First-principles data

[DFT (r2SCAN)] an O vacancy near the interface of amorphous SiO2 on amorphous InGaZnO4 (model 2), 1.2 Å into the amorphous InGaZnO4 from interface 1, total charge +2, reaction: H in the O vacancy + H on a nearby anion → the vacancy + H2 (remark: one path at one site in one model; the reactants have a lower arrangement; not checked against measurements): forward reaction barrier = 0.93 eV, reaction energy, ΔE = 0.76 eV
[scalar-relativistic r²SCAN] isolated neutral P–Rh diatomic system, lowest-energy state found, μ > 0 for Rh(δ+) polarity: electric dipole moment μ(r = 0.5 Å) = 0.21 D, electric dipole moment μ(r = 0.6 Å) = 4.08 D, electric dipole moment μ(r = 0.7 Å) = 1.91 D, electric dipole moment μ(r = 0.8 Å) = 2.04 D, electric dipole moment μ(r = 0.9 Å) = 3.95 D, electric dipole moment μ(r = 1 Å) = 3.09 D
[optB88-vdW//rev-vdW-DF2] the reaction Ta(N(CH3)2)2(NH)* → Ta(HN(CH3)2)(N(CH3)2)N* on N-terminated ε-TaN(10-11) (remark: the same calculation in rev-vdW-DF2 missed its lab check): E_TS − E_IS, with the adsorbed reactant as initial state = 1.66 eV
[DFT (r2SCAN)] β-Si3N4 (P63/m), Al on Si's site next to interstitial H, charge 0, C1 symmetry, local vibrational mode: the highest of 5, mainly a stretch of N-H (remark: rough, as the stretch pulls hard on its neighbours): harmonic frequency = 2702 cm^-1, harmonic vibrational frequency of the deuterated defect (H → D) = 1978 cm^-1, mode wavenumber in the harmonic approximation (one N 1.06 Å from the defect's H labelled as ¹⁵N rather than ¹⁴N) = 2696 cm^-1
[ωB97M-V//r²SCAN+rVV10] pristine Cr₂O₃(011̄2) surface, reaction Cr* + BCl3(g) → [1 B in Cr's place]* + CrCl3(g) at a top Cr atom (originally bonded to 5 O), A = 1.32 nm² per surface cell (remark: not checked against measurements): energy change of the conversion reaction = 1.29 eV
[r²SCAN+rVV10//rev-vdW-DF2] *CHNH → *CNH + *H on Al₃Ta(110) (Al-terminated) (remark: not checked against measurements): reaction energy relative to isolated adsorbed species, without coadsorbate interactions = 1.05 eV
[hybrid DFT (HSE06)] Si2N2O (Cmc21), C on N's site next to a vacancy of N, charge -1, spin 1/2, about C1 symmetry, nucleus: Si with 1 O at 1.66 Å, 1 N at 1.75 Å and 1 C at 1.76 Å, 2.99 Å from the atom with the most spin (remark: the isotropic part lacks core polarization): ²⁹Si a_iso = -259 MHz, ²⁹Si anisotropic hyperfine parameter b (with A∥ = a + 2b) = -17.1 MHz
[DFT (r2SCAN)] Sn-segregated Cu(111)/Ru(0001) coincidence interface, most stable site, 1 solute atom per 0.72 nm² of interface area, commensurate at 13:12 surface cells, rotation 16.1°, ε(Ru) = -2.7% and -2.7% (remark: an idealized interface, with no sites tried inside the Ru): shortest Sn–Cu interatomic distance involving the solute = 2.51 Å, shortest Sn–Ru interatomic distance involving the solute = 2.65 Å, atoms-in-molecules (AIM) charge of the Sn solute atom = 0.41 e, site volume of the Sn solute from Voronoi tessellation = 13.3 Å3
[r²SCAN+rVV10] amorphous AlOF model, ligand transfer F* + SiHCl(CH3)2 → Cl* + SiHF(CH3)2, which hands Cl to a top Al atom (originally bonded to 4 F and 2 O), A = 1.39 nm² per surface cell (remark: one site of one small amorphous model; the starting site has a lower form): r(Cl-Al) at the TS, bond formed = 2.56 Å, r(Si-F) at the TS, bond formed = 2.01 Å, interatomic Si-Cl distance in the activated complex (bond cleaved by the reaction) = 2.38 Å, interatomic F-Al distance in the activated complex (bond cleaved by the reaction) = 3.48 Å, lower bound on the imaginary-mode wavenumber of the transition state = 118 cm^-1
[DFT (r2SCAN)] TiN (Fm-3m), in tension along [221], other stresses relaxed (remark: past the first instability in r2SCAN): transverse strain ε_[11̄0] under an applied tensile strain of 30% = -3.7 %, transverse strain ε_[11̄0] under an applied tensile strain of 32.5% = -3.6 %, transverse strain ε_[11̄0] under an applied tensile strain of 35% = -3.6 %, transverse strain ε_[11̄0] under an applied tensile strain of 37.5% = -3.4 %
[r²SCAN-D4//ωB97X-D3(BJ)] O-atom loss on electron ionization of gaseous Zr(O)H (products: ZrH⁺ + O + 2 e⁻) (remark: not checked against measurements): thermodynamic threshold (T = 0 K) = 14.68 eV
[PBE0-D3(BJ)] gas-phase reaction In(NEt2) → In + NEt2 (remark: not checked against measurements; spin-orbit coupling is treated only roughly): bond dissociation enthalpy, ΔH_298 = 233.0 kJ/mol, reaction entropy change at 298 K, 1 bar = 134 J/(mol K)
[B2GP-PLYP-D3(BJ)//ωB97X-D3(BJ)] the gas-phase ion-pair formation e⁻ + TeCl2 → TeCl⁺ + Cl⁻ + e⁻ (remark: not checked against measurements): thermodynamic threshold (T = 0 K) = 7.77 eV
[HSE06-D3(BJ)//r²SCAN+rVV10] 2×1-reconstructed Si(001), otherwise H-terminated, reaction SiH2Cl2(g) → SiH2Cl* + Cl* (dissociative adsorption; SiH2Cl goes to the Si atom and Cl to the Ge atom) at neighbouring atoms of two dimers in one row (bare Si and bare Ge), lateral cell area of 2.36 nm² (remark: r2SCAN+rVV10 missed its lab check on barriers): transition-state energy relative to the adsorbed state = 0.14 eV, transition state energy with respect to the isolated reactants = -0.41 eV, activation energy of the reverse reaction = 1.75 eV, overall barrier height, largest energy difference between any state and a later, higher one = 0.14 eV
[ωB97M-V/C-PCM//B3LYP-D4] the aqueous reaction HCl + Sn(OH)3(OGa(OH)2(H2O)) → GaCl(OH)2(H2O) + Sn(OH)4, undissociated molecules at 1 mol/L in pure water, no explicit solvent (remark: checked against only a few measurements): free-energy change ΔG from reactants to products at 25 °C = -58.8 kJ/mol
[hybrid DFT (HSE06)] B_Se point defect in suspended monolayer 2H-MoSe₂ (remark: such values missed their lab check): transition level ε(1+/0) measured from the VBM = -0.10 eV, transition level ε(1+/0) measured down from the CBM = 2.08 eV, Fermi-level position of the +1/0 charge-state transition, with the vacuum level as zero = -5.82 eV, transition level ε(0/1-) measured from the VBM = 0.76 eV, transition level ε(0/1-) measured down from the CBM = 1.22 eV, Fermi-level position of the 0/-1 charge-state transition, with the vacuum level as zero = -4.97 eV